We ran r²SCAN on trigonal Ag$_2$HfScSn$_2$ (#156) and found that its states at the Fermi level is 0.38 per eV per atom.
When orthorhombic Co$_2$Fe$_3$Ir (#65) is calculated with r²SCAN, the resistivity times mean free path along worst axis is 13.7 ×10⁻¹⁶ Ω m² and the spin polarisation of current is 53 %.
When trigonal BaIrO$_6$Te (#149) is calculated with r²SCAN, the gap slope with pressure is -5.9 meV/GPa, the calculated gap slope with log volume is 0.54 eV, the calculated least direct gap slope with log volume is 0.62 eV, the log moment slope with log volume is 0.06 and the hydrostatic bulk modulus is 91.8 GPa.
When cubic Ba$_2$O$_6$RuSr (#225) is calculated with r²SCAN, the interband ε2 (3 eV) is 4.7 and the interband ε2 (5 eV) is 0.15.
When cubic CaCs$_2$F$_6$Mn (#225) is calculated with r2SCAN+U, the nearest neighbours (Mn–F) is 2.15 Å, the nearest neighbours (Ca–F) is 2.27 Å and the nearest neighbours (Cs–F) is 3.13 Å.
When Mg2NiRhSb2 (Ibam) is calculated with r²SCAN, the states at the Fermi level per eV per atom of its element (Ni 3d) is 0.82, the states at the Fermi level per eV per atom of its element (Rh 4d) is 1.01, the states at the Fermi level per eV per atom of its element (Sb 5s) is 0.023 and the states at the Fermi level per eV per atom of its element (Sb 5p) is 0.56.
We ran r²SCAN on orthorhombic In$_6$Ir$_5$ (#71) and found that its permittivity at 633 nm (ε1) is -4.3 and its permittivity at 633 nm (ε2) is 15.
We ran r²SCAN on orthorhombic LaRhY$_2$ (#63) and found that its electrons per atom (filled shells, Rh 4d) is 8.4 and its band centre from the Fermi level (filled shells, Rh 4d) is -2.68 eV.
We ran r²SCAN on Ca2GaGe (P21/m) and found that its mean Bader basin volume (Ca) is 15.6 Å³, its mean Bader basin volume (Ga) is 33.6 Å³ and its mean Bader basin volume (Ge) is 36.7 Å³.
We ran r²SCAN on AuCu3-type In$_3$Th and found that its nearest neighbours (Th–In) is 3.34 Å.
When orthorhombic InMg$_2$ (#59) is calculated with r²SCAN, the field gradient Vzz (In) is 11.5 ×10²¹ V/m², the field gradient's asymmetry (In) is 0.46, the quadrupole coupling size (In) is 214 MHz and the highest NQR line (In) is 35.0 MHz.
We ran r²SCAN on Na7Al3O8 (P-1) and found that its electron density of states mass is 0.44 m_e, its effective density of conduction states at 300 K is 7.3e+18 per cm³, its distance to the next conduction band is 1.51 eV, its hole mass is 24 m_e, its hole density of states mass is 17 m_e and its effective density of valence states at 300 K is 1.7e+21 per cm³.
When rhombohedral K$_4$MnSc$_3$Te$_8$ (#166) is calculated with r2SCAN+rVV10, the mean Bader charge (K) is 0.78 e, the mean Bader charge (Mn) is 1.03 e, the mean Bader charge (Sc) is 1.72 e and the mean Bader charge (Te) is -1.16 e.
When orthorhombic AlGa$_5$Ir$_6$ (#71) is calculated with r²SCAN, the electrons per atom (filled shells, Al 3p) is 2.1 and the band centre from the Fermi level (filled shells, Al 3p) is -5.82 eV.
We ran r2SCAN with spin–orbit coupling on monoclinic TlZnPO$_4$ (thallium zinc phosphate) (#4) and found that its valence spin splitting is 3 meV and its conduction spin splitting is 21 meV.
When orthorhombic AlBa$_2$LiSi$_2$ (#72) is calculated with HSE, the calculated band gap is 0.0 eV.
When trigonal CuF$_6$LiTl (#163) is calculated with HSE, the calculated least direct gap is 3.24 eV and the calculated band gap with spin-orbit coupling is 3.24 eV.
We ran HSE on monoclinic BaBi$_2$CoO$_{10}$P$_2$ (#14) and found that its calculated band gap is 4.1 eV.
When Sr6Ag5 (Immm) is calculated with r²SCAN, the width of hyperbolic range is 0.00 eV and the mean interband ε2 from 800 to 2500 nm is 22.
We ran r2SCAN+rVV10 on orthorhombic Cs$_4$MnSe$_4$ (#68) and found that its volume is 40 Å³/atom.
We ran r²SCAN on orthorhombic EuGe$_3$Mg$_3$ (#63) and found that its largest spin moment within a sphere is 6.85 μB.
When C14H18O12S2Zn (P-1) is calculated with r2SCAN+rVV10, the mean Bader charge (Zn) is 1.45 e, the mean Bader charge (H) is 0.40 e, the mean Bader charge (C) is 0.20 e, the mean Bader charge (O) is -1.28 e and the mean Bader charge (S) is 2.02 e.
When SrPtP (Pmc21) is calculated with r²SCAN, the electrons per atom (filled shells, Pt 5d) is 9.1, the band centre from the valence band top (filled shells, Pt 5d) is -3.89 eV, the electrons per atom (filled shells, P 3p) is 4.2 and the band centre from the valence band top (filled shells, P 3p) is -3.67 eV.
We ran r²SCAN on hexagonal MgRu$_3$Y$_2$ (#194) and found that its energy of formation is -0.2 eV/atom.
When tetragonal TaZnZr$_2$ (#123) is calculated with r²SCAN, the unscreened plasma energy of free electrons is 4.95 eV, the least unscreened plasma energy over polarisations is 3.74 eV, the lowest plasmon is 17.43 eV, the sunlight absorbed by an opaque piece is 40 %, the daylight through a 10 nm film is 25 % and the width of hyperbolic range is 0.00 eV.
When CaCuAgGa2 (I-4m2) is calculated with r²SCAN, the width of hyperbolic range is 0.00 eV and the mean interband ε2 from 800 to 2500 nm is 22.
We ran r²SCAN on Ca2Mg3Pt2Ga (Cm) and found that its shear modulus is 26.8 GPa, its Young's modulus is 69.2 GPa, its Poisson ratio is 0.29, its density is 5.86 g/cm³, its hydrostatic bulk modulus is 54.0 GPa and its universal anisotropy index is 0.65.
We ran r²SCAN on monoclinic Cu$_4$La$_3$Mg$_7$ (#12) and found that its plasma frequency is 3.10 eV, its rms Fermi velocity is 3.47 ×10⁵ m/s, its resistivity times mean free path is 19.3 ×10⁻¹⁶ Ω m², its lowest plasma frequency is 2.45 eV, its highest plasma frequency is 3.76 eV and its resistivity times mean free path along best axis is 13.8 ×10⁻¹⁶ Ω m².
When tetragonal Al$_2$Mo$_5$V (#115) is calculated with r²SCAN, the states at the Fermi level per eV per atom of its element (V 3d) is 0.51, the states at the Fermi level per eV per atom of its element (Mo 4d) is 0.34 and the states at the Fermi level per eV per atom of its element (Al 3p) is 0.058.
We ran r²SCAN on trigonal CaCu$_2$Si$_2$Sr (#164) and found that its elastic constant (C11) is 121 GPa, its elastic constant (C12) is 69.5 GPa, its elastic constant (C13) is 35.6 GPa, its elastic constant (C33) is 91.1 GPa, its elastic constant (C44) is 36.1 GPa and its elastic constant (C14) is 2.2 GPa.
When monoclinic Ga$_2$PtSc$_8$ (#12) is calculated with r²SCAN, the electrons per atom (filled shells, Sc 3d) is 1.8, the band centre from the Fermi level (filled shells, Sc 3d) is -1.35 eV, the electrons per atom (filled shells, Pt 5d) is 8.9, the band centre from the Fermi level (filled shells, Pt 5d) is -4.27 eV, the electrons per atom (filled shells, Ga 4s) is 1.3 and the band centre from the Fermi level (filled shells, Ga 4s) is -6.55 eV.
When CsMoF6 (Immm) is calculated with r2SCAN+U, the magnetisation is 0.049 T.